| crystal | space group | functional | result |
|---|---|---|---|
| Pb2Sb2Te5 | P-3m1 | r²SCAN+rVV10 | m* of holes parallel to the (001) plane 0.13 m_0; c-axis hole mass mh,c 0.70 m_0 |
| RaPbSn | P3m1 | r²SCAN | m* of holes parallel to the (001) plane 0.076 m_0; c-axis hole mass mh,c 0.23 m_0 |
| Sr2Ge3O8 | C2/m | r²SCAN | b-axis hole effective mass 2.5 m_0; hole effective mass at 3° from the a axis 4.4 m_0; valence-band hole effective mass at an angle of 3° to the reciprocal axis c* 13 m_0 |
| AgAl₂OCl₅ | Pbca, orthorhombic | r²SCAN | b-axis hole effective mass 2.5 m_0; a-axis hole mass mh,a 4.9 m_0 |
| RbTlSiTe₂S | C2/m, monoclinic | r²SCAN+rVV10 | b-axis hole effective mass 0.24 m_0; hole effective mass at 4° from the a axis 4.7 m_0; valence-band hole effective mass at an angle of 4° to the reciprocal axis c* 20 m_0 |
| Sr₂CuO₂Cl₂ | I4/mmm, tetragonal | r²SCAN | m* of holes parallel to the (001) plane 0.39 m_0 |
| PrZn₃P₃ | P6₃/mmc, hexagonal | r²SCAN | m* of holes parallel to the (001) plane 0.37 m_0; c-axis hole mass mh,c 0.69 m_0 |
| NaSrBiO₃ | P2₁/m, monoclinic | r²SCAN | b-axis hole effective mass 1.4 m_0; hole mass 8° off the bc-plane normal 3.7 m_0; hole effective mass mh* at 8° from [001] 15 m_0 |
| RbNa2InBr4 | P2/m | r²SCAN+rVV10 | valence-band hole effective mass at an angle of 5° to the reciprocal axis c* 0.52 m_0; b-axis hole effective mass 3.8 m_0; hole effective mass at 5° from the a axis 5.1 m_0 |
| Na3Ag3CdBr8 | R-3m | r²SCAN+rVV10 | m* of holes parallel to the (001) plane 2.6 m_0; c-axis hole mass mh,c 5.2 m_0 |
| NaYAs2O7 | C2 | r²SCAN | b-axis hole effective mass 3.0 m_0; valence-band hole effective mass at an angle of 22° to the reciprocal axis c* 4.7 m_0; hole mass 9° off [101̄] 8.6 m_0 |
| Li6Mn2O7 | P-1 | r²SCAN+U | hole mass 13° off [11̄1̄] 2.8 m_0; hole mass 9° off [011̄] 7.8 m_0; hole mass 16° off [110] 11 m_0 |
| SrGeWO₆ | P312, trigonal | r²SCAN | m* of holes parallel to the (001) plane 7.3 m_0; c-axis hole mass mh,c 3.6 m_0 |
| Ba6Te5Se | C2/m | r²SCAN+rVV10 | hole effective mass at 7° from the a axis 0.68 m_0; b-axis hole effective mass 0.69 m_0; valence-band hole effective mass at an angle of 7° to the reciprocal axis c* 0.70 m_0 |
| CaIrBr₆ | C2/m, monoclinic | r²SCAN+rVV10 | hole effective mass at 5° from the a axis 3.6 m_0; b-axis hole effective mass 3.7 m_0; valence-band hole effective mass at an angle of 5° to the reciprocal axis c* 7.8 m_0 |
| ordered Sr₀.₈Ca₀.₂O | I4/m, tetragonal | r²SCAN | m* of holes parallel to the (001) plane 1.5 m_0; c-axis hole mass mh,c 1.6 m_0 |